DFT results

According to HSEsol, InPd₂Sb [P-6m2, hexagonal] has a near-Fermi-level density of states (DOS, window half-width ≈ 0.4 eV) of 0.388 states/eV per atom. At the r2SCAN level, AlInLa₂Pd₄ [P-3m1, trigonal] shows a near-Fermi-level density of states (DOS, window half-width ≈ 0.4 eV) of 0.517 states/eV per atom. At the PBEsol level, I on the S site (I_S) (site 2 of 3) in a sheet of MoS₃SeV (16.7% I doping) shows a near-Fermi-level density of states (DOS, window half-width ≈ 0.4 eV) of 0.417 states/eV per atom. According to optPBE-vdW, Fe on the Co site (Fe_Co) (site 1 of 5) in Co₅Ir₂Ru₃ [P3m1, trigonal] (6.67% Fe doping) has a near-Fermi-level density of states (DOS, window half-width ≈ 0.4 eV) of 1.147 states/eV per atom, a spin polarisation of the electronic states near the Fermi level of -8.88 %, a total spin moment per cell of 22.81 μB and a maximum spin magnetic moment on a single atom of 2.525 μB. At the r2SCAN+SOC level, a neutral Mo-on-S antisite defect (Mo_S) (site 3 of 6) in MoS₃SeTa [P3m1, trigonal] (supercell size: 36 atoms) shows a near-Fermi-level density of states (DOS, window half-width ≈ 0.4 eV) of 0.363 states/eV per atom. According to r2SCAN+SOC, Pt on the Ru site (Pt_Ru) (site 1 of 4) in RhRu₄ [P-3m1, trigonal] (12.5% Pt doping) has a near-Fermi-level density of states (DOS, window half-width ≈ 0.4 eV) of 0.998 states/eV per atom. At the HISS level, a neutral missing Zn atom (v_Zn) in CZn [P-3m1, trigonal] (supercell size: 36 atoms) shows a near-Fermi-level density of states (DOS, window half-width ≈ 0.4 eV) of 0.131 states/eV per atom. At the HISS level, CuPt₆Sb [P4/mmm, tetragonal] shows a near-Fermi-level density of states (DOS, window half-width ≈ 0.4 eV) of 0.458 states/eV per atom.